{"formula": "KSnSe₂S", "sg": "P1̄", "xc": "DFT-PBEsol", "remark": "doubtful: the cell and its end members may not have kept one structure", "formation energy referenced to the P1̄ phases of KSnS₃ and KSnSe₃ [meV per atom]": 11.50}